DFT results

DFT-LDA run on CaScSe2 (P4/mmm) finished: bulk modulus B_0 = 75 GPa